Computed values

formula; case; functional; shortest Hf–O bond length [Å]; longest Hf–O bond [Å]; substrate–adsorbate bond distance d(Hf–N) [Å]
hydroxylated monoclinic HfO2(-111), with 2.3 terminal OH and 2.3 bridging OH per nm²; "surface Hf atom (bonded to 6 O, and to N of the adsorbate; 1.8 Å below the adsorbate-free surface's top heavy atom) beside intact adsorbed SiH3(NEt2), coverage 0.76 per nm²"; r²SCAN+rVV10; 2.07; 2.29; 2.55